First-principles data

| formula | space group | theory | net spin moment [μB/atom] |
|---|---|---|---|
| vanadium(IV) oxide | I4/m | LDA+U | 0.3 |